Calculated properties

Compound	Space group	Theory	Result
C<sub>17</sub>H<sub>15</sub>N<sub>3</sub>S<sub>2</sub>	P-1, #2	DFT-HSE06	computed E<sub>g</sub> 3.77 eV
NpSe<sub>3</sub>	P2<sub>1</sub>/m, #11	r2SCAN+rVV10	elastic stiffness C46 0.9 GPa
Pd<sub>2</sub>TeO<sub>6</sub>	P4<sub>2</sub>/mnm, #136	DFT-r2SCAN	zz component of the Te electric-field-gradient tensor in its principal axis system -1.22 ×10²¹ V/m²; asymmetry parameter of the electric field gradient at Te 0.72
trigonal I6 Li1 Np1 Tl1	P-31c	r2SCAN+U	average Bader charge of Li 0.91 e; average Bader charge of Tl 0.65 e; average Bader charge of Np 1.95 e; average Bader charge of I -0.59 e